{"formula": "Cu2 O4 Pd1 Pt1", "sg": "P2/m", "xc": "optPBE-vdW", "DOS within ~0.4 eV of EF [states/eV per atom]": 0.779}
{"formula": "Hf2Zr2CN", "sg": "Cmmm", "xc": "HSE06", "DOS within ~0.4 eV of EF [states/eV per atom]": 0.379}